When the (0001) surface of C14 SrMg2 (space group P63/mmc) (ending in Mg over Sr) is calculated with r2SCAN, the E<sub>vac</sub> − E<sub>F</sub> is 3.08 eV. When the (001) surface of Ni<sub>4</sub>FeY (space group Cmmm) (terminated by FeNi<sub>2</sub> over YNi<sub>2</sub>) is calculated with r2SCAN, the E<sub>vac</sub> − E<sub>F</sub> is 4.55 eV. When the (10-10) surface of Rh<sub>3</sub>YB<sub>2</sub> (space group P6/mmm) (terminated by B over 2 Rh) is calculated with r2SCAN, the E<sub>vac</sub> − E<sub>F</sub> is 5.27 eV. When the (001) surface of AuCa<sub>2</sub>Si<sub>2</sub> (space group C2/m) (terminated by CaSi over CaSi) is calculated with r2SCAN, the E<sub>vac</sub> − E<sub>F</sub> is 3.38 eV. We ran r2SCAN on TmCo4B (10-10) (space group P6/mmm, No. 191) (Tm2Co2 termination above CoB) and found that its E<sub>vac</sub> − E<sub>F</sub> is 3.80 eV. When the (100) surface of YAu3Si2 (space group C2/m) (ending in Au over Y) is calculated with r2SCAN, the E<sub>vac</sub> − E<sub>F</sub> is 3.86 eV. When the (001) surface of La5Sn3O (space group I4/mcm) (ending in half a plane of SnO over 2 La) is calculated with r2SCAN, the E<sub>vac</sub> − E<sub>F</sub> is 3.41 eV. When the (001) surface of Ca5Ge3 (space group I4/mcm) (ending in Ge over 2 Ca) is calculated with r2SCAN, the E<sub>vac</sub> − E<sub>F</sub> is 4.43 eV. We ran r2SCAN on the (001) surface of monoclinic MnBiO<sub>3</sub> (space group C2/c) (terminated by half a plane of O over BiO) and found that its E<sub>vac</sub> − E<sub>F</sub> is 4.15 eV. When the (11-21) surface of CoTiGe (space group P-62m) (terminated by CoGe over Ti) is calculated with r2SCAN, the E<sub>vac</sub> − E<sub>F</sub> is 4.48 eV. We ran r2SCAN on the (001) surface of CrV<sub>7</sub> (space group I4/mmm) (terminated by 2 V over VCr) and found that its E<sub>vac</sub> − E<sub>F</sub> is 3.53 eV. When the (10-11) surface of IrMgSr<sub>3</sub>O<sub>6</sub> (space group R-3c) (terminated by Sr over O) is calculated with r2SCAN, the E<sub>vac</sub> − E<sub>F</sub> is 3.01 eV. We ran r2SCAN on the (10-14) surface of Al<sub>4</sub>PtCeGe<sub>2</sub> (space group R-3m) (terminated by Al over Al and Ge) and found that its E<sub>vac</sub> − E<sub>F</sub> is 3.90 eV. We ran r2SCAN on the (001) surface of Pt<sub>2</sub>LaSb<sub>2</sub> (space group P2<sub>1</sub>/m) (terminated by La over Sb) and found that its E<sub>vac</sub> − E<sub>F</sub> is 2.54 eV. When the (111) surface of ZnNi<sub>4</sub>Zr (space group F-43m) (terminated by half a plane of Zn over Ni) is calculated with r2SCAN, the E<sub>vac</sub> − E<sub>F</sub> is 4.37 eV. When the (110) surface of B2 InPd (terminated by InPd over InPd) is calculated with r2SCAN, the E<sub>vac</sub> − E<sub>F</sub> is 4.55 eV. When the (130) surface of GaHf<sub>3</sub>N (space group Cmcm) (terminated by Ga over Hf) is calculated with r2SCAN, the E<sub>vac</sub> − E<sub>F</sub> is 3.98 eV. We ran r²SCAN+rVV10 on the (111) surface of AsTe (space group Fm-3m) (ending in half a plane of Te over As) and found that its E<sub>vac</sub> − E<sub>F</sub> is 4.49 eV. We ran r2SCAN on the (105) surface of TaLi<sub>2</sub>O<sub>3</sub> (space group Immm) (terminated by Li over O) and found that its E<sub>vac</sub> − E<sub>F</sub> is 1.70 eV. When the (10-11) surface of AgTlO<sub>2</sub> (space group R-3m) (terminated by half a plane of Ag over O) is calculated with r2SCAN, the E<sub>vac</sub> − E<sub>F</sub> is 6.50 eV. When the (001) surface of Cr<sub>4</sub>As<sub>3</sub> (space group Cm) (terminated by CrAs over As) is calculated with r2SCAN, the E<sub>vac</sub> − E<sub>F</sub> is 4.83 eV. When the (103) surface of AgMg<sub>2</sub>Sc<sub>2</sub> (space group I4/mmm) (terminated by half a plane of Ag over Sc) is calculated with r2SCAN, the E<sub>vac</sub> − E<sub>F</sub> is 3.73 eV. We ran r2SCAN on the (100) surface of RuCo (space group Pmma) (terminated by RuCo over RuCo) and found that its E<sub>vac</sub> − E<sub>F</sub> is 4.86 eV. We ran r2SCAN on the (001) surface of YbPd2Si2 (space group I4/mmm) (ending in Yb over Si) and found that its E<sub>vac</sub> − E<sub>F</sub> is 2.69 eV.